{"compound": "In2AuCoSb2", "space_group": "R-3m", "system": "(11-20) surface, 6.7 Å film", "method": "r2SCAN+rVV10", "E_surf [J m⁻²]": 0.88}
{"compound": "orthorhombic beryllium zinc selenide (BeZnSe2)", "space_group": "Pna21", "system": "Cl_Se (site 1 of 2), 1 of 16 replaced", "method": "HSE06", "substitutional energy [eV]": 1.92}
{"compound": "rhombohedral Ru2CoNi intermetallic", "space_group": "R-3m", "system": "(11-20) face, film thickness 3.9 Å", "method": "MACE-MPA-0 (machine-learned potential)", "E_surf [J m⁻²]": 2.44}
{"compound": "α-Ga2O3", "space_group": "R-3c", "system": "As_Ga, 1 of 16 replaced", "method": "HSE06", "theoretical max. energy gap near EF [eV]": 2.832, "theoretical energy of the lowest unoccupied state relative to the highest occupied state [eV]": 2.832, "experiment": "undoped Ga2O3 (α, corundum, R-3c): band gap = 5.1 eV"}
{"compound": "tetragonal SrPtCuGa2 intermetallic", "space_group": "P4/nmm", "system": "Zn_Ga (5-fold site), x_Zn = 12.5%", "method": "r2SCAN", "cell length a [angstrom]": 4.404, "length of lattice vector c [angstrom]": 9.976, "average of the 5 shortest interatomic distances from the doping site [angstrom]": 2.508, "relative change in volume per atom [%]": -0.012}
{"compound": "hexagonal zirconium gallium phosphide (Zr6Ga2P)", "space_group": "P-62m", "method": "PET-OMat-S (machine-learned potential)", "ΔEf [eV atom⁻¹]": -0.70}
{"compound": "rhombohedral indium gallium aluminum phosphide (In3Ga2Al2P7)", "space_group": "R3m", "method": "r2SCAN", "cell length a [angstrom]": 3.995, "length of lattice vector c [angstrom]": 68.77}
{"compound": "trigonal Ir1 Pt1 Rh1 Y3 Zn3", "space_group": "P3", "system": "Ag_Rh, 1 of 6 replaced", "method": "HISS", "density of states within about 0.4 eV of the Fermi energy [states/eV per atom]": 0.447}